First-principles data

With PBE+rVV10L, we obtain for a nanosheet of NbSeTe [P-3m1] (2 layers) a D(E) averaged from about 0.2 eV below to about 0.2 eV above EF of 0.992 states/eV per atom.

Calculations on 1T-HfS2 with r²SCAN yield an electron band mass of 0.61 m_e.